Calculated properties

- MgZn₄O₅ (I4/mmm), (1 1 0) slab, 6.4 Å thick layer: DFT (PBEsol) ionization potential 5.0 eV
- MgZn₃O₄ (Amm2), (0 1 0) slab, 11.9 Å thick layer: HSE06@PBE ionization potential 6.3 eV
- In₃P₂Sb (I4̄m2), (1 0 0) slab, 8.6 Å thick layer: DFT (PBEsol) ionization potential 4.7 eV
- PbCO₃, thin (010)-oriented layer, approximately 8 Å thick: DFT (PBEsol) ionization potential 6.9 eV
- vacancy-ordered double perovskite Rb₂PdCl₆, (1 1 1) slab, 5.7 Å thick layer: vdW-DF ionization potential 6.6 eV
- CuGaAsBr (R3m), (112̄0) slab, 6.1 Å thick layer: PBE+D4 ionization potential 5.3 eV
- BaAg₂HfO₄ (C2/m), (0 1 0) slab, 6.8 Å thick layer: DFT (PBEsol) ionization potential 4.8 eV
- 4H-SiC (P63mc), (10-10) surface, 10.7 Å film, hydrogen-capped: SCAN ionization potential 5.2 eV
- WSeS (C2/m), freestanding sheet, number of layers: 4: r²SCAN+D3(BJ) ionization potential 5.1 eV
- diamond cubic Si (Fd-3m), (111) surface, 19.0 Å film, hydrogen-capped: hybrid DFT (HSE06) ionization potential 5.1 eV
- CaAgAs (P63/mmc), (11-20) surface, 6.6 Å film: PBE+D3(BJ) ionization potential 4.1 eV
- AlBN₂ (Pmc2₁), (0 1 0) slab, 5.0 Å thick layer: hybrid DFT (HSE06) ionization potential 6.9 eV
- HfSe3, sheet: DFT (PBE) ionization potential 5.4 eV
- Tl₄HF₃, freestanding sheet: HSE03 (remark: doubtful) ionization potential 4.7 eV
- Pb₅S₄Se (C2/m), (1 0 0) slab, 18.5 Å thick layer: HSE06@PBE (remark: doubtful: the step to a band edge, which was taken from another method's bands, may not hold here) ionization potential 4.9 eV
- SnO (Pnma), freestanding sheet, number of layers: 3: DFT (LDA) ionization potential 5.2 eV [measured: SnO (P4/nmm): ionisation energy = 4.65 eV (film, p-type, measured in air, photoelectron spectroscopy in air)]